DFT results

crystal  symmetry  system  theory  remark  maximum zone-center phonon frequency (no LO-TO splitting) [1/cm]
CdZnO2  P3m1  -3% axial strain along [0001] at fixed cross-section  PBEsol  without LO-TO splitting  567